First-principles data

- Sc4FeTe [C2/c], (010) surface, 12.1 Å film: HSE (remark: doubtful: it includes the strain energy of another functional's geometry) E$_{surf}$ 0.70 J/m^2
- Hf3Te2 [I4/mmm], Mn substituting for Hf (10-fold site), 1 in 15: r2SCAN+rVV10 DOS within ~0.4 eV of E$_F$ 0.519 states/eV per atom, DOS spin polarization near E$_F$ -5.95 %, total magnetization of the cell 2.689 μ_B, highest spin magnetic moment among all atomic sites 3.720 μ_B